Simulation summary

1. amorphous SiBCN containing 8 atomic percent hydrogen (modeled as Si28B24N54C8H10), one NO molecule, at one cell's bottleneck, in a ring of 8 Si, 3 B and 11 N atoms, centred 1.95 Å from the nearest atom of the undisturbed glass, closest contact O to H 2.00 Å: r2SCAN+rVV10 (remark: not checked against measurements; the glass is a bond-switching model; the search can miss sites where the gas takes an electron or reacts; for the intact gas, which may also react with the glass) permeation barrier (highest point on the lowest-barrier path through the glass, relative to the free gas) 0.68 eV, zero-point energy correction to the permeation barrier 0.05 eV
2. adatom of Pt on free-standing pentagonal monolayer PdSe2: r2SCAN+rVV10 + spin-orbit coupling (remark: the same atoms are lower as another defect; such values missed their lab check) (+/0) CTL above the VBM -0.10 eV, (+/0) CTL below the CBM 1.70 eV, absolute (+1/0) transition level (vacuum level = 0) -5.70 eV, (0/-) CTL above the VBM 1.21 eV, (0/-) CTL below the CBM 0.39 eV, absolute (0/-1) transition level (vacuum level = 0) -4.39 eV